DFT results

With RPBE on r²SCAN geometries, we obtain for K solute in niobium trialuminide (NbAl₃) (I4/mmm, #139) (rich limits from the elemental reference phases or the onset of spontaneous vacancy formation, neglecting secondary compound phases) (remark: the same calculation in r2SCAN missed its lab check; this route is in doubt) an equilibrium activation energy Q for diffusion via Al vacancies in the Nb-rich limit, measured from its lowest-energy site of 2.98 eV and an activation energy for Al-vacancy-mediated diffusion at equilibrium under Al-rich conditions, referenced to the most stable site of 5.21 eV. Calculations on K solute in scandium trialuminide (Al₃Sc) (Pm-3m, #221) (rich limits from the elemental reference phases or the onset of spontaneous vacancy formation, neglecting secondary compound phases) with RPBE on r²SCAN geometries (remark: the same calculation in r2SCAN missed its lab check) yield an activation energy for Al-vacancy-mediated diffusion at equilibrium under Al-rich conditions, referenced to the most stable site of 4.05 eV and an equilibrium activation energy Q for diffusion via Al vacancies in the Sc-rich limit, measured from its lowest-energy site of 1.54 eV. Calculations on Sb solute in platinum dialuminide (PtAl₂) (Fm-3m, #225) (rich limits from the elemental reference phases or the onset of spontaneous vacancy formation, neglecting secondary compound phases) with PBEsol on r²SCAN geometries (remark: the same calculation in r2SCAN missed its lab check) yield an equilibrium activation energy Q for diffusion via Al vacancies in the Pt-rich limit, measured from its lowest-energy site of 2.13 eV and an activation energy for Al-vacancy-mediated diffusion at equilibrium under Al-rich conditions, referenced to the most stable site of 4.55 eV. Calculations on dissolved Y in TiAl3 (I4/mmm) (rich limits set by the pure elements or spontaneous vacancies, ignoring other compounds) with optB86b-vdW on r²SCAN geometries (remark: the same calculation in r2SCAN missed its lab check) yield an equilibrium activation energy Q for diffusion via Al vacancies in the Ti-rich limit, measured from its lowest-energy site of 2.82 eV and an activation energy for Al-vacancy-mediated diffusion at equilibrium under Al-rich conditions, referenced to the most stable site of 5.27 eV.